Calculated properties

the reaction Al(CH2CHCH2)(N(CH3)2)2* → Al(N(CH3)2)2* + CH2CHCH2* on Al/Co-terminated CoAl(110) was studied in harmonic transition-state theory on RPBE//rev-vdW-DF2 (remark: the program warned about an electronic state), where its log10(k_f/s⁻¹) at 200 °C equals 9.0, its log10(k_f/s⁻¹) at 300 °C equals 9.9 and its log10(k_f/s⁻¹) at 400 °C equals 10.5.
the elementary step SiI4* → SiI3* + I* on the Si-terminated (210) surface of TiSi (cell with b < c < a) was studied in harmonic transition-state theory on rev-vdW-DF2 (remark: this method missed its lab check on barriers; an adsorbate has partly split; it probably has a faster way to split), where its log10(k_f/s⁻¹) at 200 °C equals 11.4, its log10(k_f/s⁻¹) at 300 °C equals 11.5, its log10(k_f/s⁻¹) at 400 °C equals 11.6 and its log10 of the reverse rate constant in s⁻¹ at 300 °C, per site at unit coverages equals 9.3.
Within harmonic transition-state theory on optB88-vdW//rev-vdW-DF2, the reaction TiCpCl2* → TiCpCl* + Cl* on Al-terminated γ-TiAl(110) (remark: the same calculation in rev-vdW-DF2 missed its lab check on barriers) is found to have a log10(k_f/s⁻¹) at 200 °C of 9.8, a log10(k_f/s⁻¹) at 300 °C of 10.4, a log10(k_f/s⁻¹) at 400 °C of 10.7 and a log10 of the reverse rate constant in s⁻¹ at 300 °C, per site at unit coverages of 11.5.
CNC(CH2)NC* dissociation into CH2CNC* and CN* on O-precovered Ru(0001) (9.8 O/nm²) (1.02 nm² cell) was studied in harmonic transition-state theory on r2SCAN+rVV10//rev-vdW-DF2 (remark: the same calculation in rev-vdW-DF2 missed its lab check on clean surfaces' barriers), where its log10(k_f/s⁻¹) at 200 °C equals 1.2, its log10(k_f/s⁻¹) at 300 °C equals 3.5, its log10(k_f/s⁻¹) at 400 °C equals 5.1 and its log10 of the reverse rate constant in s⁻¹ at 300 °C, per site at unit coverages equals 10.2.
the reaction CH3CH(CH3)N* → CH3C(CH3)N* + H* on Si-terminated NiSi2(111) was studied in harmonic transition-state theory on optB88-vdW//rev-vdW-DF2 (remark: the same calculation in rev-vdW-DF2 missed its lab check on barriers), where its log10(k_f/s⁻¹) at 200 °C equals 9.0, its log10(k_f/s⁻¹) at 300 °C equals 9.8, its log10(k_f/s⁻¹) at 400 °C equals 10.5 and its log10 of the reverse rate constant in s⁻¹ at 300 °C, per site at unit coverages equals 4.6.
the reaction HCOO* → CO2* + H* on Ir(211) was studied in harmonic transition-state theory on optB88-vdW//rev-vdW-DF2 (remark: the same calculation in rev-vdW-DF2 missed its lab check on barriers; a much lower path may exist), where its log10(k_f/s⁻¹) at 200 °C equals 1.9, its log10(k_f/s⁻¹) at 300 °C equals 3.9, its log10(k_f/s⁻¹) at 400 °C equals 5.3 and its log10 of the reverse rate constant in s⁻¹ at 300 °C, per site at unit coverages equals 4.1.
Within harmonic transition-state theory on rev-vdW-DF2, decomposition of adsorbed Al(C2H5)3Br to adsorbed Al(C2H5)2Br and adsorbed C2H5 on Al/Sc-terminated Al3Sc(111) (remark: this method missed its lab check on barriers; DFT didn't follow the whole path) is found to have a log10(k_f/s⁻¹) at 200 °C of 8.6, a log10(k_f/s⁻¹) at 300 °C of 9.1, a log10(k_f/s⁻¹) at 400 °C of 9.5 and a log10 of the reverse rate constant in s⁻¹ at 300 °C, per site at unit coverages of 4.4.
the surface reaction AlH(CH3)2(a) → AlH(CH3)(a) + CH3(a) on Al-terminated RuAl(100) with Ru preadsorbed at 22.3 atoms nm⁻² (1.07 nm² cell) was studied in harmonic transition-state theory on RPBE//rev-vdW-DF2 (remark: a bond is so stretched that an adsorbate may be little more than its pieces; the program warned about an electronic state; an adsorbed state may be short-lived; it may split as it lands; the barrier may be far too high, as the path may not begin at the reactant's lowest pose; the layer is metastable; may be too fast, as any rise to the separated fragments isn't counted; further bonds break past the saddle), where its log10(k_f/s⁻¹) at 200 °C equals 9.5, its log10(k_f/s⁻¹) at 300 °C equals 10.1 and its log10(k_f/s⁻¹) at 400 °C equals 10.5.
Within harmonic transition-state theory on optB88-vdW//rev-vdW-DF2, the reaction CoCl* + H* → Co* + HCl* on Si-terminated CoSi2(111) precovered with 8.1 Cl per nm² (1.12 nm² cell) (remark: the same calculation in rev-vdW-DF2 missed its lab check on clean surfaces' barriers; the layer rearranges into a higher form than its reference, and a lower one may exist; the surface itself rearranges; only an estimate, as no saddle converged; may be too fast, as any rise to the separated fragments isn't counted) is found to have a log10 of the site-normalized forward rate constant in s⁻¹ at unit coverages, 200 °C of 1.2, a log10 of the site-normalized forward rate constant in s⁻¹ at unit coverages, 300 °C of 3.4 and a log10 of the site-normalized forward rate constant in s⁻¹ at unit coverages, 400 °C of 4.9.
Within harmonic transition-state theory on r2SCAN+rVV10//rev-vdW-DF2, the elementary step MoOCl4* + * → MoCl4* + O* on Mo5Si3(110) with Si termination (remark: the same calculation in rev-vdW-DF2 missed its lab check on barriers; it probably has a faster way to split; further bonds break past the saddle) is found to have a log10(k_f/s⁻¹) at 200 °C of 9.7, a log10(k_f/s⁻¹) at 300 °C of 10.3, a log10(k_f/s⁻¹) at 400 °C of 10.7 and a log10 of the reaction probability per gas-surface collision at 300 °C of 0.0.
the surface reaction OOH_ads → OH_ads + O_ads on single-crystal W(110) was studied in harmonic transition-state theory on optB88-vdW//rev-vdW-DF2 (remark: the same calculation in rev-vdW-DF2 missed its lab check on barriers; the saddle is mainly another motion than the bond's breaking), where its log10(k_f/s⁻¹) at 200 °C equals 12.2, its log10(k_f/s⁻¹) at 300 °C equals 12.2, its log10(k_f/s⁻¹) at 400 °C equals 12.2 and its log10 of the reverse rate constant in s⁻¹ at 300 °C, per site at unit coverages equals -34.2.
the reaction Ti(N(CH3)2)* → Ti(CH3NCH2)* + H* on Si-terminated C54-TiSi2(111) was studied in harmonic transition-state theory on RPBE//rev-vdW-DF2 (remark: the barrier may be too low, as DFT didn't follow the whole path), where its log10(k_f/s⁻¹) at 200 °C equals 1.1, its log10(k_f/s⁻¹) at 300 °C equals 3.1, its log10(k_f/s⁻¹) at 400 °C equals 4.5 and its log10 of the reverse rate constant in s⁻¹ at 300 °C, per site at unit coverages equals 9.1.
the reaction Rh(C2H4)2(acac)* → Rh(C2H4)(acac)* + C2H4* on Rh(111) (acac: acetylacetonate) was studied in harmonic transition-state theory on r2SCAN+rVV10//rev-vdW-DF2 (remark: the same calculation in rev-vdW-DF2 missed its lab check on barriers; it probably has a faster way to split; DFT didn't follow the whole path; the slab's lower magnetic state isn't used), where its log10(k_f/s⁻¹) at 200 °C equals 8.7, its log10(k_f/s⁻¹) at 300 °C equals 9.4, its log10(k_f/s⁻¹) at 400 °C equals 10.0, its log10 of the reverse rate constant in s⁻¹ at 300 °C, per site at unit coverages equals 6.0 and its log10 of the reaction probability per gas-surface collision at 300 °C equals 0.0.
Within harmonic transition-state theory on RPBE//rev-vdW-DF2, the reaction Ni(dmap)* + H* → Ni* + Hdmap* on Ni-terminated δ-Ni2Si(100) (axes b < a < c) (Hdmap: 1-dimethylamino-2-propanol, dmap: 1-dimethylamino-2-propoxide) (remark: the saddle is only one stage's, and another may be higher; DFT didn't follow the whole path) is found to have a log10 of the site-normalized forward rate constant in s⁻¹ at unit coverages, 200 °C of -0.6, a log10 of the site-normalized forward rate constant in s⁻¹ at unit coverages, 300 °C of 1.8, a log10 of the site-normalized forward rate constant in s⁻¹ at unit coverages, 400 °C of 3.5 and a log10 of the reverse rate constant in s⁻¹ at 300 °C, per site at unit coverages of 4.9.
Within harmonic transition-state theory on r2SCAN+rVV10//rev-vdW-DF2, SiH4_ads → SiH3_ads + H_ads on silicon-terminated tetragonal MoSi2(112) (remark: the same calculation in rev-vdW-DF2 missed its lab check on barriers) is found to have a log10(k_f/s⁻¹) at 200 °C of 7.2, a log10(k_f/s⁻¹) at 300 °C of 7.8, a log10(k_f/s⁻¹) at 400 °C of 8.3, a log10 of the reverse rate constant in s⁻¹ at 300 °C, per site at unit coverages of -1.9 and a log10 of the reaction probability per gas-surface collision at 300 °C of -3.9.
the surface reaction CH2NH2_ads → CHNH2_ads + H_ads on single-crystal Mo(111) was studied in harmonic transition-state theory on optB88-vdW//rev-vdW-DF2 (remark: the same calculation in rev-vdW-DF2 missed its lab check on barriers), where its log10(k_f/s⁻¹) at 200 °C equals 7.1, its log10(k_f/s⁻¹) at 300 °C equals 8.2, its log10(k_f/s⁻¹) at 400 °C equals 8.9 and its log10 of the reverse rate constant in s⁻¹ at 300 °C, per site at unit coverages equals 7.0.